* Zn-doped, O-deficient tetragonal ZrO2 (P42/nmc) with Zn on 3.12% of cation sites and compensating vacancies on 1.56% of O sites, clamped to the polar phase's (111) plane at -2% biaxial strain, in its own lowest orientation, one quasi-random Zr31ZnO63 cell: HSE06 on r2SCAN+rVV10 geometries (remark: not checked against measurements) highest occupied state relative to that of the polar Pca2_1 film (anion alignment) -0.18 eV, lowest unoccupied level relative to that of the polar Pca21 film, aligned at the anions 0.34 eV
* Ba-doped, O-deficient tetragonal HfO2 (P42/nmc) with Ba on 6.25% of cation sites and compensating vacancies on 3.12% of O sites, clamped to the polar phase's (001) plane at 0% biaxial strain, in its own lowest orientation, one quasi-random Hf30Ba2O62 cell: HSE06 on r2SCAN+rVV10 geometries (remark: not checked against measurements; the tetragonal cell is distorted, and is tetragonal only on average) highest occupied state relative to that of the polar Pca2_1 film (anion alignment) -0.08 eV, lowest unoccupied level relative to that of the polar Pca21 film, aligned at the anions 0.33 eV